PET-OMAD-S (machine-learned potential) predicts that a neutral lithium-on-indium antisite defect (next to 4 Ag, 3 In and 7 Li) in rhombohedral Li2AgIn2 (R3m, rhombohedral) (35-atom supercell, referenced to the pure elements) has a defect formation energy of -0.3 eV.